{"compound": "O4 Sb1 Sc1", "space_group": "I41md", "method": "DD-r2SCANH with spin-orbit coupling", "theoretical bandgap energy [eV]": 4.06}
{"compound": "N2 Sr1 Ta1", "space_group": "R-3m", "method": "r2SCAN, from the optical spectrum", "Drude plasma frequency [eV]": 5.08}
{"compound": "As1 Ga1 La1 O2 Sb1 Sr1 Zn1", "space_group": "R3m", "method": "r2SCAN+rVV10", "magnetic moment [μB/atom]": 0.00}
{"compound": "MgPt2Ga2", "space_group": "P-3m1", "method": "r2SCAN+rVV10", "E_f [eV atom⁻¹]": -0.72}
{"compound": "Bi1 La1 O4 Th2", "space_group": "P4/mmm", "system": "temperature: 300", "method": "DFT (r2SCAN)", "lattice thermal conductivity κL in the c direction at 300 K from the phonon BTE with the r2SCAN functional [W/m-K]": 3.16}
{"compound": "Na1 Nb1 O2", "space_group": "P-6m2", "method": "hybrid DFT (HSE06)", "theoretical bandgap energy [eV]": 2.14}
{"compound": "La1 N8 Sr3 Ti4", "space_group": "P21/m", "method": "DFT (r2SCAN)", "E_f [eV atom⁻¹]": -1.62}
{"compound": "Al1 Cd3 Cu1 Te5", "space_group": "P1", "method": "HSE06 with spin-orbit coupling", "theoretical bandgap energy [eV]": 1.46}
{"compound": "Cs2ZnHfTe4", "space_group": "C2/c", "method": "r2SCAN+rVV10", "magnetic moment [μB/atom]": 0.00}
{"compound": "Ag1 Cu4 O8 Y1", "space_group": "I-4", "system": "temperature: 300", "method": "DFT (r2SCAN)", "lattice thermal conductivity κL in the c direction at 300 K from the phonon BTE with the r2SCAN functional [W/m-K]": 8.81}
{"compound": "BaAl4Se7", "space_group": "Pc", "system": "(012) surface", "method": "DFT (r2SCAN)", "E_surf [J m-2]": 0.43}
{"compound": "Ca2ReAgH6", "space_group": "Fm-3m", "system": "temperature: 600, bands: hse06, doping: 21", "method": "Boltzmann transport with scattering in proportion to the density of states (r2SCAN's bands fitted to HSE06's, without spin-orbit coupling)", "Seebeck coefficient α with DOS-proportional scattering at an n-type doping level of 10²¹ cm⁻³ and 600 K [uV/K]": -50, "thermopower at 600 K for hole doping of 10²¹ cm⁻³ in the DOS scattering model [uV/K]": 253}
{"compound": "Cu1 La2 Si3", "space_group": "P-6m2", "system": "spin-orbit: if heavy", "method": "isotropic Eliashberg theory in r2SCAN", "isotropic Migdal–Eliashberg critical temperature [K]": 0.9}
{"compound": "Ge1 P3", "space_group": "R-3m", "system": "spin-orbit: if heavy", "method": "DFT (r2SCAN)", "α²F-weighted log-average phonon energy from r2SCAN, including any correction for SOC [meV]": 18.0, "clean-limit λL (r2SCAN, SOC-corrected where applicable) [nm]": 54, "clean-limit coherence length (r2SCAN, with any SOC correction) [nm]": 3543, "λ × mean-squared phonon energy from r2SCAN (SOC correction included, if any) [meV²]": 247}
{"compound": "B2 Ge1 Te1", "space_group": "I-42d", "method": "DD-r2SCANH with spin-orbit coupling", "offset of the lowest direct gap above the band gap computed with DD-r²SCANH [eV]": 0.04}
{"compound": "N4 Ti1 W3", "space_group": "Pm-3m", "system": "(310) surface plane", "method": "DFT (r2SCAN)", "remark": "perhaps lowered by a distortion", "E_surf [J m-2]": 0.37}